First-principles data

compound & symmetry & method & result \\
\hline
MnMgF$_{4}$ & I4$_{1}$md & r2SCAN+U & formation energy -3.4 eV/atom \\
RuNbI6 & F222 & HSE06 hybrid DFT & calculated band gap 0.0 eV \\
Co$_{2}$NbScSb$_{2}$ & P-4m2 & DFT (PBE) & calculated least direct gap 1.36 eV \\
Fe$_{2}$O$_{3}$H$_{2}$Cl$_{2}$ & C2/m & r2SCAN+rVV10 & calculated least direct gap 1.87 eV \\